Within r2SCAN with half a core hole, an O atom (neighbours Ga at 1.81 Å (which has 4 O), Ga at 1.84 Å (4 O), Zn at 1.92 Å (4 O)) in a-InGaZnO₄ obtained at a quenching rate of 3 K ps⁻¹ (no defects, quench #4, broadening = 1 eV, energy calibrated to expt. ZnO peak) (remark: not checked against measurements; a learned potential made the glass) is found to have an O K-edge XANES peak height (absolute cross section, peak 1 of 3) of 1.26 Mb, an O K-edge absorption cross section at the 2nd of 3 peaks of 1.04 Mb and an O K-edge XANES intensity at the top of peak 3 of 3 (as a cross section) of 0.56 Mb. Within HSE06-D3(BJ)//r2SCAN+rVV10, the reaction O-H* + Hf(MeCp)2Me2 → O-Hf(MeCp)2Me* + CH4 (Hf(MeCp)2Me2 = dimethylbis(methylcyclopentadienyl)hafnium) at a full inhibitor layer of acetic acid (bound by AcOH + OH* → C2H3O2* + H2O; 3.4 per nm²) on amorphous SiO₂ with 4.1 OH per 100 Å² of surface (1.45 nm² supercell) (remark: not checked against measurements; one patch of a glass that a learned potential made; the slab has a lower form) is found to have an ETS relative to the separated reactants of 0.86 eV, a barrier height measured from the adsorbed state of 1.81 eV, a ΔETS, inhibited minus uninhibited surface, each at its best site of 1.45 eV and an overall energy change of reaction from isolated reactants to isolated products of -0.93 eV. Within PBE0-D3(BJ), gaseous NbF4(NiPr2) is found to have a shortest Nb-F distance, centre to ligand of 1.865 Å, a max. Nb-F bond length (central atom to ligand) of 1.889 Å, a Nb-N bond length (central atom to ligand) of 1.905 Å, a central Nb atomic charge from intrinsic atomic orbitals of 2.00 e and a Bader partial charge on the Nb centre of 2.94 e. Within r2SCAN+rVV10, the reaction N2H4 → NH2* + NH2* (dissociative adsorption) on unpassivated W(110) surface (1.13 nm² surface cell) is found to have a TS bond length of the N–N bond that is cleaved of 1.80 Å and a νi(TS), lower bound of 626 cm-1. Within rev-vdW-DF2, ZnMe2 adsorbed on Ir(111), with a quarter layer of O in fcc hollows (2×2) (coverage 0.98 per nm², reacted: split into ZnCH3 (on Ir) and CH3 (on Ir), 1 Zn-C bond opened) is found to have a length of the shortest adsorbate-to-surface C-Ir bond of 2.12 Å. a perovskite cell of 8 BaTiO₃ units with 4 of its titanium atoms replaced by tin (one quasi-random cell, stress-free, space group Cc) was studied in r2SCAN+rVV10 (remark: not checked against measurements), where its mean distance between barium and its coordinating neighbours equals 2.873 Å, its shortest Ba bond length equals 2.808 Å, its Ba effective coordination number equals 12.0, its maximum displacement of barium atoms from their ideal sites equals 0.07 Å, its mean distance between titanium and its coordinating neighbours equals 1.952 Å and its shortest Ti bond length equals 1.838 Å. Within rev-vdW-DF2//r2SCAN+rVV10, EtCOOH adsorbed on hydroxylated monoclinic ZrO2(-111), with 4.5 bridging OH per nm² (associative (non-dissociative) adsorption at 0.75 nm⁻²) (remark: not checked against measurements; at best metastable, as a reacted form is lower in r2SCAN+rVV10; a bond of the surface opens) is found to have an adsorption energy (negative if bound) of -1.37 eV. bond cleavage in gaseous AsHCl₂⁻ yielding AsCl₂⁻ and a neutral H atom was studied in ωB97M-V//ωB97X-D3(BJ) (remark: not checked against measurements; a ground state's spin is unsure), where its dissociation energy (T = 0 K) equals 2.69 eV.